According to HSE06-D3(BJ)//r2SCAN+rVV10, the ligand transfer F* + HCOOH → HCOO* + HF, which hands HCOO to a top Mg atom (originally bonded to 5 F) on MgF<sub>2</sub>(110) slab (surface area of 1.58 nm² per cell) (remark: not checked against measurements) has an adsorption energy before reaction (negative if bound) of -1.50 eV, a reaction energy (from the separated reactants to the separated products) of -0.38 eV, a reaction energy (from the separated reactants to the adsorbed products, before desorption) of -1.52 eV and a desorption energy of the gaseous product of 1.14 eV.